According to DFT (r2SCAN), an O atom (bonded to 3 In and 1 Zn; 2.78 Å from the defect) at an O vacancy (charge 0; the missing O was bonded to 2 In and 1 Ga; nearest metals In at 1.7 Å, In at 1.8 Å, Ga at 2.2 Å, In at 3.6 Å and Zn at 3.8 Å) in amorphous 10:1:1 indium-gallium-zinc oxide (remark: not checked against measurements; a learned potential made the glass; it may ionize in a larger cell; with the core hole its sign may differ) has an initial-state contribution to the O 1s binding energy shift from the average over O atoms in the defect-free film of 0.44 eV and an initial-state ΔBE(O 1s) vs. the same atom without the defect of 0.20 eV.